Computed values

hybrid DFT (HSE06) gives chlorine on the oxygen site adjacent to an aluminum vacancy in α-Al2O3 (R-3c) (charge -1, spin 1/2, about C1 symmetry, nucleus: Al with 6 O at 1.82 to 2.00 Å, 1.88 Å from the atom with the most spin) (remark: the isotropic part lacks core polarization) a ²⁷Al Fermi contact coupling A_iso of -18.6 MHz and a ²⁷Al anisotropic hyperfine constant b (A∥ = a + 2b) of 1.36 MHz.